Computed values

With r²SCAN+rVV10, we obtain for gallium and phosphorus co-doped tetragonal-phase Hf$_{0.5}$Zr$_{0.5}$O$_{2}$ (P42/nmc), at 9.38% and 9.38% of cation sites, respectively (stress-free, Hf$_{13}$Zr$_{13}$Ga$_{3}$P$_{3}$O$_{64}$ SQS supercell, one configuration) (remark: the tetragonal cell is distorted, and is tetragonal only on average) a Born effective charge Z* of Ga (average) of 3.38 e, a Born effective charge Z* of Hf (average) of 5.22 e, a Born effective charge Z* of Zr (average) of 5.31 e, a Born effective charge Z* of P (average) of 4.11 e and a Born effective charge Z* of O (average) of -2.49 e.